First-principles data

compound & system & method & remark & oxygen-17 quadrupolar coupling C_Q [MHz] & η (EFG) \\
\hline
amorphous InGaZnO4 of low density (5.53 g/cm³) & O atom (bonded to 1 Ga and 2 Zn; 3.28 Å from the defect) at an O vacancy (charge +2; the missing O was bonded to 1 Ga and 2 Zn; nearest metals Zn at 2.2 Å, Ga at 2.3 Å, Zn at 2.5 Å, Zn at 3.1 Å and Ga at 3.7 Å) & r²SCAN & such values missed their lab check; a learned potential made the glass & 4.99 & 0.59 \\